Calculations on triclinic Bi3In5S12 (space group P-1) with HSE06, of the electrons alone, at long wavelengths yield a birefringence Δn of 0.223 and a refractive index n of 2.885. With r²SCAN+DMFT at 600 K with no U on the anions, we obtain for monoclinic In2V2O7 (space group C2/m) (remark: with a gap that is probably too wide) a photon energy at α = 5 × 10⁴ cm⁻¹ for an insulator in DMFT of 0.7 eV, a solar-weighted absorptance of the 200-nm-thick insulator film from dynamical mean-field theory of 74 %, a DMFT absorption coefficient at 633 nm of 5.1 per μm and a DMFT reflectance at 633 nm of 11 %. With HSE06, we obtain for cubic Y3InO6 (space group Ia-3) (temperature: 300) a largest principal value of the lattice thermal conductivity tensor at 300 K (HSE06, phonon BTE) of 8.72 W/(m·K), an average isotopically pure lattice thermal conductivity at 300 K (BTE, HSE06) of 8.76 W/(m·K), a Γ_4ph/Γ_total of heat-carrying modes (300 K, BTE, HSE06) of 2.8 %, a phonon mean free path at 50% cumulative lattice thermal conductivity at 300 K (BTE, HSE06) of 80.7 nm, a κ_lat (a axis, 300 K, HSE06 BTE) of 8.72 W/(m·K) and a κph,b (300 K, HSE06 BTE) of 8.72 W/(m·K). Calculations on a (311) slab of fcc Y with r2SCAN yield a surface energy per unit area of 1.12 J m⁻². Calculations on cubic Nb3W (space group Fm-3m) with the Boltzmann equation for a metal (on r²SCAN's electron-phonon coupling, with PBEsol's spin-orbit correction) yield an electron MFP at 300 K (r²SCAN, incl. SOC correction if any) of 4.8 nm, a resistivity due to electron-phonon scattering at 300 K of 11.78 μΩ-cm, a r2SCAN resistivity of a square wire of width 8 nm at 300 K, including any spin-orbit correction of 18.2 μΩ-cm, an electron transport relaxation time τtr at 300 K (Drude model, r2SCAN, incl. any SOC correction) of 5.9 fs, a ρ_max/ρ_min over directions (r2SCAN, SOC-corrected where applicable) of 1.00 and a lowest principal value of ρe-ph at 300 K from r2SCAN with any correction for spin-orbit interaction of 11.78 μΩ-cm. Calculations on monoclinic LiSrMgSiN3 (space group C2/m) with r2SCAN yield a computed VBM–CBM gap of 3.53 eV. Calculations on tetragonal CuInGeSe4 (space group I-4) with HSE06 with spin-orbit coupling yield an offset of the lowest direct bandgap above the fundamental bandgap (HSE06 hybrid functional with spin–orbit interaction) of 0.00 eV and a HSE06 band gap reduction due to spin-orbit coupling of 0.11 eV. With r²SCAN+rVV10, we obtain for monoclinic Ba2GaPbN (space group P21/m) a magnetic moment of 0.00 μB/atom.